Calculated properties

## ordered W0.5Mo0.5O3 [P2_1/m, no. 11]
rev-vdW-DF2 results
electron effective mass m*: 0.51 m₀

## Sc2Ge2Te5 [P-3m1, no. 164], (11-20) plane strained biaxially by +0.5%
DFT-LDA results
remark: doubtful
electron effective mass m*: 0.45 m₀

## Mg2Cd3HgTe6 [Cm, no. 8], (100) plane strained biaxially by +3%
r2SCAN+D3(BJ) results
electron effective mass m*: 0.11 m₀

## Sc2ReO5 [P4/n, no. 85]
DFT (PBEsol) results
remark: doubtful
electron effective mass m*: 0.49 m₀